LuIrGa2 [Cmcm] by r2SCAN => magnetization M 0.00 Bohr magnetons per atom
Ba$_{2}$CaMg$_{3}$As$_{4}$ [P-4m2, No. 115] by a learned potential, which relaxed it where DFT didn't => volume V from ML-potential-only geometry optimization 26.67 Å^3/atom, ΔE$_{f}$ (MLIP-only relaxation) -1.100 eV/atom, energy above the convex hull after relaxation with a machine-learned potential alone 106 meV/atom
V$_{2}$CrReB$_{4}$ [Pmm2, No. 25] by PBE => magnetization M 0.00 Bohr magnetons per atom
Rh$_{4}$Pt$_{2}$Al$_{7}$ [R-3m, No. 166] by PBEsol, quasi-harmonic to first order => α$_{L}$ (directional mean, 300 K, PBEsol) 9.1 10⁻⁶/K, linear thermal expansivity α averaged from 300 K to 1000 K using the PBEsol functional 9.9 10⁻⁶/K, Grüneisen γ (PBEsol, 300 K) 1.93
Tc$_{3}$P [I-4, No. 82] by r2SCAN => density 10.01 g cm⁻³, E$_{hull}$ (compound itself excluded from the hull) -21 meV/atom, atomisation energy per atom 5.92 eV/atom, DOS(E$_{F}$) 0.92 per eV per atom
ZrMnSb [F-43m] by r2SCAN => maximum atomic magnetic moment μ$_{max}$ 2.81 Bohr magnetons, μ$_{0M}$ 0.37 T, absolute DOS spin polarization at E$_{F}$ 96 %, ferromagnetic stabilization energy relative to the lowest competing magnetic order 46 meV per magnetic atom
Be$_{2}$ScF$_{7}$ [C2, No. 5] by PBE0 => calculated lowest direct bandgap 10.24 eV, density 2.58 g cm⁻³, E$_{hull}$ (compound itself excluded from the hull) 23 meV/atom
Mo$_{2}$Sb$_{3}$Se$_{4}$ [P3, No. 143], no spin by r²SCAN+rVV10 => density 6.02 g cm⁻³, atomisation energy per atom 3.90 eV/atom
Na$_{4}$Ag$_{2}$S$_{3}$ [C2, No. 5] by r2SCAN => density 3.23 g cm⁻³, atomisation energy per atom 3.03 eV/atom
Sr$_{2}$CuZnO$_{4}$ [P4/mmm, No. 123] by r2SCAN => calculated bandgap 0.87 eV
RbFe(SeO4)2 [C2/m] by r2SCAN => magnetization M 0.00 Bohr magnetons per atom
Na$_{3}$MnAgBi$_{2}$ [C2, No. 5] by r²SCAN+rVV10 => average volume per atom 26.1 Å^3/atom